DFT results

* tetragonal Ba2Pd4Ga3Sn in P-4m2: r2SCAN electrons per atom (filled shells, Ga 4p) 2.2, band centre from the Fermi level (filled shells, Ga 4p) -2.50 eV, electrons per atom (filled shells, Sn 5s) 1.5, band centre from the Fermi level (filled shells, Sn 5s) -7.27 eV, electrons per atom (filled shells, Sn 5p) 2.8, band centre from the Fermi level (filled shells, Sn 5p) -2.72 eV
* tetragonal LaCu2GeP in P4/nmm: r2SCAN electrons per atom (filled shells, La 5d) 2.3, electrons per atom (filled shells, La 4f) 0.2, band centre from the Fermi level (filled shells, La 4f) -2.25 eV, electrons per atom (filled shells, Cu 3d) 9.7, band centre from the Fermi level (filled shells, Cu 3d) -3.69 eV, electrons per atom (filled shells, Ge 4s) 1.5
* orthorhombic BaIn3 in Cmcm: r2SCAN electrons per atom (filled shells, Ba 5p) 5.9, band centre from the Fermi level (filled shells, Ba 5p) -14.19 eV, electrons per atom (filled shells, In 5s) 1.3, band centre from the Fermi level (filled shells, In 5s) -5.44 eV, electrons per atom (filled shells, In 5p) 2.2, band centre from the Fermi level (filled shells, In 5p) -2.72 eV
* orthorhombic Sc2ZrFe4Ge4 in Immm: r2SCAN electrons per atom (filled shells, Sc 3d) 2.0, band centre from the Fermi level (filled shells, Sc 3d) -2.10 eV, electrons per atom (filled shells, Zr 4d) 3.1, band centre from the Fermi level (filled shells, Zr 4d) -2.36 eV, electrons per atom (filled shells, Fe 3d) 6.8, band centre from the Fermi level (filled shells, Fe 3d) -2.64 eV